{"formula": "TS for O penetration into the Al/Co-terminated CoAl(110) surface", "case": "O overlayer of 4.4 nm⁻² (3/cell), least-bound adatom between its lowest-energy sites at depth ≤ 2.15 Å and at 2.15–4.3 Å, the rest remaining on the surface", "xc": "rev-vdW-DF2", "height of O relative to the top atomic plane of the clean surface [Å]": -1.99, "distance between O and the closest Co atom [Å]": 1.84, "distance between O and the closest Al atom [Å]": 1.96, "shortest distance from this oxygen atom to another oxygen atom of the layer [Å]": 3.45, "q_Bader(O) [e]": -1.59}